When monoclinic CaMg2Cu2 intermetallic in C2/m, monoclinic is calculated with SevenNet-l3i5 (machine-learned potential), the lowest optical phonon frequency at Γ (imaginary shown as negative) is 99.52 1/cm.

We ran MS1 on v(Co)^× (4-fold site) in cubic Ti4Co7Ge6 (titanium cobalt germanide) in Im-3m, cubic (pure-element reservoirs, 34-atom supercell) (remark: doubtful: it includes the strain energy of another functional's geometry) and found that its defect formation energy is 1.69 eV.

When the (100) surface of tetragonal LaCoNiAs2 (lanthanum cobalt nickel arsenide) in I-4m2, tetragonal (film 6.1 angstroms in thickness) is calculated with PBEsol+DMFT, the long-time d-shell moment in the paramagnet (maximum over sites) is 0.319 μ_B, the largest instantaneous d-shell magnetic moment is 1.453 μ_B and the mass enhancement m*/m is 1.318.

We ran r2SCAN on W(Co) in cubic Mn2CoAl intermetallic in F-43m, cubic (25% W-doped) (remark: doubtful) and found that its total spin magnetic moment of the cell is 29 μ_B and its largest local magnetic moment (spin contribution) is 3.704 μ_B.

When monoclinic Li2HgSnS3Te in Cm, monoclinic is calculated with r2SCAN, the calculated bandgap energy is 1.32 eV.

When v(Zr)^× in tetragonal Y2ZrN3 (yttrium zirconium nitride) in I4/mmm, tetragonal (pure-element reservoirs, 30-atom supercell) is calculated with BEEF-vdW (remark: doubtful: it includes the strain energy of another functional's geometry), the defect formation energy is 3.55 eV.

We ran HSE06 on a nanosheet of trigonal Pb2GeBr6 in P-31m, trigonal (1 ML) and found that its E_vac − E_CBM is 3.94 eV.

We ran GAM on the (10-11) surface of rhombohedral RuCo6 intermetallic in R-3, rhombohedral (film 4.1 angstroms in thickness) and found that its electronic density of states near the Fermi level (within about 0.2 eV) is 1.392 states/eV per atom, its electron spin polarization in an energy window around EF is -78.15 % and its largest local magnetic moment (spin contribution) is 2.027 μ_B.